Calculations on an O atom (bonded to 1 In and 2 Ga; 3.48 Å from the defect) at an O vacancy (charge +2; the missing O was bonded to 3 In and 1 Zn; nearest metals Zn at 1.7 Å, In at 2.2 Å, In at 2.3 Å, Ga at 3.1 Å and Ga at 3.3 Å) in InGaZnO₄ with an amorphous structure with r²SCAN (remark: such values missed their lab check; a learned potential made the glass; includes a lasting rearrangement of the glass) yield a NQCC C_Q for ¹⁷O of 5.03 MHz and a quadrupole asymmetry parameter η of 0.73.